According to r2SCAN+rVV10//rev-vdW-DF2, the reaction Ru(C6H6)(chd)(g) + 12 (CH3)2NNH2(g) → Ru(s) + 12 CH3NCH2(g) + 12 HCN(g) + 19 H2(g) (chd: 1,3-cyclohexadiene) (remark: this method missed its lab check, putting depositions too far uphill) has a ZPE-uncorrected reaction energy (electronic energies only) of 24.48 eV, a free energy of reaction, ΔG_r, at 200 °C and a partial pressure of 1 bar for each gas of -2.23 eV, a free energy of reaction, ΔG_r, at 300 °C and a partial pressure of 1 bar for each gas of -6.62 eV and a free energy of reaction, ΔG_r, at 400 °C and a partial pressure of 1 bar for each gas of -11.08 eV. According to RPBE//rev-vdW-DF2, the reaction Al(CH3)2Cl(g) → 1/6 Al4C3(s) + 1/3 AlCl3(s) + 3/2 CH4(g) (remark: this method missed its lab check, putting depositions too far uphill) has a ZPE-uncorrected reaction energy (electronic energies only) of -0.70 eV, a free energy of reaction, ΔG_r, at 200 °C and a partial pressure of 1 bar for each gas of -0.54 eV, a free energy of reaction, ΔG_r, at 300 °C and a partial pressure of 1 bar for each gas of -0.51 eV and a free energy of reaction, ΔG_r, at 400 °C and a partial pressure of 1 bar for each gas of -0.48 eV. According to optB88-vdW//rev-vdW-DF2, the reaction MoH2Cp2(g) + 7 CH3OH(g) → Mo(s) + 7 CO(g) + 10 CH4(g) (remark: this method missed its lab check, putting depositions too far uphill) has a ZPE-uncorrected reaction energy (electronic energies only) of -1.41 eV, a free energy of reaction, ΔG_r, at 200 °C and a partial pressure of 1 bar for each gas of -8.27 eV, a free energy of reaction, ΔG_r, at 300 °C and a partial pressure of 1 bar for each gas of -9.52 eV and a free energy of reaction, ΔG_r, at 400 °C and a partial pressure of 1 bar for each gas of -10.76 eV. At the rev-vdW-DF2 level, the reaction Ru(dmbd)(CO)3(g) + 3 [Al(N(CH3)2)3]2(g) → RuAl6(s) + dmbd(g) + 9 HN(CH3)2(g) + 9 CH3NCH2(g) + 3 CO(g) (dmbd: 2,3-dimethylbutadiene) (remark: this method missed its lab check, putting depositions too far uphill) shows a ZPE-uncorrected reaction energy (electronic energies only) of 21.48 eV, a free energy of reaction, ΔG_r, at 200 °C and a partial pressure of 1 bar for each gas of 5.81 eV, a free energy of reaction, ΔG_r, at 300 °C and a partial pressure of 1 bar for each gas of 2.82 eV and a free energy of reaction, ΔG_r, at 400 °C and a partial pressure of 1 bar for each gas of -0.16 eV.